First-principles data

## Sc2Bi2Sb2Te9 [Cm], 2D slab, 1 ML
MACE-MPA-0+D3(BJ) (machine-learned potential) results
ΔHf: -0.44 eV/atom

## Y2RhNiAl [Imm2]
DFT-r2SCAN results
ΔHf: -0.74 eV/atom

## Cs2SrGe2Se4 [C2/m]
DFT-PBEsol results
ΔHf: -1.01 eV/atom

## ordered Ti2Ge0.5Si0.5 [P4/mcc]
DFT-PBEsol results
ΔHf: -0.69 eV/atom

## Sc2AlN [P63/mmc]
BLYP results
ΔHf: -1.17 eV/atom

## In4Sn4BiSb3 [P-43m]
DFT-r2SCAN results
ΔHf: 0.18 eV/atom

## YSc2InN4 [P2/m]
DFT-HSE06 results
ΔHf: -1.44 eV/atom

## Hf4SbAs [Cmcm]
SG4 results
remark: doubtful: it includes the strain energy of another functional's geometry
ΔHf: -0.62 eV/atom

## Sc3Pd2 [P4/mbm]
DFT (LDA) results
remark: doubtful: it includes the strain energy of another functional's geometry
ΔHf: -0.68 eV/atom

## ZrW2CrMo2N6 [P312]
DFT (LDA) results
remark: doubtful: it includes the strain energy of another functional's geometry
ΔHf: -1.15 eV/atom

## NiCu2 [P-3m1]
mBEEF results
remark: doubtful: it includes the strain energy of another functional's geometry
ΔHf: 0.03 eV/atom

## Y8Ge3Se5 [R-3m]
DFT-r2SCAN results
remark: doubtful: it includes the strain energy of another functional's geometry
ΔHf: -1.78 eV/atom

## CoPt2Cu4 [P1]
optB88-vdW results
remark: doubtful: it includes the strain energy of another functional's geometry
ΔHf: -0.02 eV/atom

## AgAuInBSe4 [I-4]
PBEsol+D3(BJ) results
remark: doubtful: it includes the strain energy of another functional's geometry
ΔHf: -0.08 eV/atom

## AgInTiS3 [Cmcm]
DFT (LDA) results
remark: doubtful: it includes the strain energy of another functional's geometry
ΔHf: -0.88 eV/atom

## La2Cu2O5 [C2/m]
WC results
remark: doubtful: it includes the strain energy of another functional's geometry
ΔHf: -2.32 eV/atom

## YScIn4N6 [C2/m]
PET-MAD-S 1.6 (machine-learned potential) results
ΔHf: -0.65 eV/atom

## Cu2AlGaSe2Te2 [C2]
DFT-PBEsol results
ΔHf: -0.38 eV/atom

## Ni2InSn3 [P42/mcm]
DFT-PBEsol results
ΔHf: -0.23 eV/atom

## Ti2NbP [Cmcm]
DFT-PBEsol results
ΔHf: -0.89 eV/atom

## Hf3TiIr2Al16 [I4mm]
DFT-r2SCAN results
ΔHf: -0.54 eV/atom

## Ti2TaNbRu2Al10 [I4/mmm]
PBEsol+SOC results
ΔHf: -0.31 eV/atom

## TiCr2Te6 [C2/m]
PET-OMat-S (machine-learned potential) results
remark: doubtful: it includes the strain energy of another functional's geometry
ΔHf: -0.37 eV/atom

## SrPbTe2 [P-31m]
DFT-r2SCAN results
ΔHf: -1.22 eV/atom